First-principles data

L12 Ni3Pd by DFT-r2SCAN -> log moment slope with log volume 0.59, hydrostatic bulk modulus 204 GPa
hexagonal Y3Ni2IrIn3 (space group P-62m, No. 189) by DFT-r2SCAN -> unscreened plasma energy of free electrons 3.68 eV, least unscreened plasma energy over polarisations 3.42 eV, lowest plasmon 13.12 eV, sunlight absorbed by an opaque piece 43 %, daylight through a 10 nm film 27 %, width of hyperbolic range 0.00 eV
orthorhombic LiGaH4 (space group Cmcm, No. 63) by DFT-r2SCAN -> r2SCAN gap without the coupling 5.07 eV
YSc2CuAl3Ge2 (space group Amm2) by DFT-r2SCAN -> volume 18.0 Å³ per atom
rhombohedral Ni2CuGe4 (space group R-3m, No. 166) by DFT-r2SCAN (remark: metallic, and in good metals electrons carry most of the heat) -> bulk over shear modulus 2.54, longitudinal sound speed 4.93 km/s, transverse sound speed 2.50 km/s, mean sound speed 2.81 km/s, Debye temperature 341 K, minimum lattice thermal conductivity 0.92 W/(m K)
fergusonite ErNbO4 by DFT-r2SCAN (remark: 4f levels left out) -> gap slope with pressure -3.1 meV/GPa, calculated gap slope with log volume 0.50 eV, hydrostatic bulk modulus 159 GPa
NiZnGa (space group Pmmm) by DFT-r2SCAN -> calculated band gap 0.00 eV
orthorhombic Sc5Ge2Bi2 (space group Cmce, No. 64) by DFT-r2SCAN -> electrons per atom (filled shells, Bi 6s) 1.7, band centre from the Fermi level (filled shells, Bi 6s) -11.43 eV, electrons per atom (filled shells, Bi 6p) 4.0, band centre from the Fermi level (filled shells, Bi 6p) -2.92 eV